Calculated properties

We ran HSE12s on ScHfIr<sub>2</sub> (#71) and found that its electronic density of states near the Fermi level (within about 0.4 eV) is 0.289 states/eV per atom.

When the (110) face of chalcopyrite InGaSb<sub>2</sub> (6.7 Å film) is calculated with PET-MAD-S 1.6+D3(BJ) (machine-learned potential), the surface energy is 0.64 J/m².